Computed values

Task: estimate the r²SCAN+rVV10 result for bis(ethylcyclopentadienyl)ruthenium adsorbed on a full inhibitor layer of FC6H4NH2 (bound by FC6H4NH2 → C6H5NF* + ½ H2; 2.5 per nm²), less one molecule per cell, on clean Ru(0001) (1.57 nm² cell) (remark: not checked against measurements).
Answer: molecular adsorption energy (negative if bound) -1.09 eV

Q: What does transition-state theory on rev-vdW-DF2//r²SCAN+rVV10 give for the reaction ZrCp(NMe2)3 → Zr(C5H5)(NMe2)2* + NMe2* (ZrCp(NMe2)3 = (cyclopentadienyl)tris(dimethylamido)zirconium) at a full inhibitor layer of butanethiol (bound by BuSH → C4H9S* + ½ H2; 5.6 per nm²), less one molecule per cell, on clean TiN(100) surface (1.78 nm² cell, gas at 10 Pa) (remark: not checked against measurements; from a constrained structure, not a true saddle; its electronic state is in doubt; the inhibitors move aside, over an unknown barrier; the reference layer relaxed to a lower form; with estimated vibrations)?
A: The log10(k/s⁻¹) from the adsorbed state at 250 °C is -47.1.

Q: What does HSE06-D3(BJ)//r²SCAN+rVV10 give for the reaction [C4H12NSi]* + Mo(MeCp)(CO)2(NO) → [C4H12NSi]Mo(MeCp)(CO)(NO)* + CO (Mo(MeCp)(CO)2(NO) = dicarbonyl(methylcyclopentadienyl)(nitrosyl)molybdenum) at a full inhibitor layer of bis(dimethylamino)dimethylsilane (bound by SiMe2(NMe2)2 + H* → SiC4H12N* + C2H7N; 2.1 per nm²), less one molecule per cell, on amorphous SiO<sub>2</sub> surface with an OH density of 4.1 nm⁻² (1.45 nm² cell) (remark: not checked against measurements; an unconfirmed saddle; one patch of a glass that a learned potential made; the reference layer relaxed to a lower form; the slab has a lower form)?
A: The ΔE<sub>TS</sub> (vs. separated reactants) is 1.55 eV and the ΔE‡ (from the adsorbed state) is 2.40 eV.

Task: estimate the transition-state theory on rev-vdW-DF2//r²SCAN+rVV10 result for bis(N,N'-diisopropylacetamidinato)manganese adsorbed on clean Cu(111) (1.48 nm² cell, gas at 10 Pa) (remark: this method missed its lab check on desorption; crowded by its periodic images; the adsorbed molecule has a nearly broken bond).
Answer: base-10 logarithm of the equilibrium fractional coverage of the intact adsorbate at 250 °C, without reactions -1.1

Task: estimate the ωB97M-V//r²SCAN+rVV10 result for the reaction Mo(cht)(CO)2* + H2 → Mo(cht)(CO)(H2)* + CO (with further changes of bonds) on amorphous HfO<sub>2</sub> surface with 6.7 OH per nm², after dissociative adsorption Mo(cht)(CO)<sub>3</sub> → Mo(cht)(CO)<sub>2</sub>* + CO (1.19 nm² cell) (remark: not checked against measurements; one patch of a glass that a learned potential made; other bonds change too; the precursor's own reaction is doubtful; the reference surface relaxed to a lower form; the surface rearranged as it relaxed).
Answer: reaction energy including product desorption, relative to the separated reactants 1.01 eV and gaseous product desorption energy 0.08 eV

Task: estimate the r²SCAN+rVV10 result for the reaction Zr(NMe2)4 → C8H23N4Zr* + H* (by C-H scission; Zr(NMe2)4 = tetrakis(dimethylamido)zirconium) at a full inhibitor layer of aniline (bound by aniline → C6H6N* + ½ H2; 2.7 per nm²), less one molecule per cell, on clean W(110) (1.48 nm² cell) (remark: not checked against measurements; its electronic state is in doubt).
Answer: ΔE‡ (from the adsorbed state) 0.63 eV